DFT results

[DFT-PBEsol] Ti6Nb2Pd3Pt [I4mm]: formation energy = -0.45 eV per atom
[SevenNet-0 (machine-learned potential)] Ta2V3Mo [R-3m]: formation energy = -0.14 eV per atom
[DFT-r2SCAN] Cs2AuF [R-3m]: formation energy = -1.55 eV per atom
[r2SCAN+D3(BJ)] ZnHfO3 [R3c]: formation energy = -2.89 eV per atom